DFT results

Calculations on an In atom (neighbours O at 2.01, 2.02, 2.13, 2.30 and 2.46 Å; nearest metal Zn at 3.18 Å; 3.83 Å from the defect) at interstitial H (charge +1; as a hydroxyl; nearest metals Ga at 2.3 Å, Ga at 2.7 Å, In at 2.8 Å, Zn at 2.9 Å and In at 3.0 Å) in amorphous InGaZnO<sub>4</sub> generated with a cooling rate of 3 K/ps with LAK ΔSCF on r2SCAN geometries (remark: not checked against measurements; a learned potential made the glass; includes a lasting rearrangement of the glass; without the cell's charged background, about 0.2 eV higher per unit of positive charge) yield an In 3d core-level binding energy shift relative to the In average in the defect-free film of 0.01 eV.